According to RPBE + dilute-defect thermodynamics, Co on Si's site in CoSi2 (space group Fm-3m) (remark: not checked against measurements) has an E_f,eff (low T, stoichiometric composition) of 2.16 eV.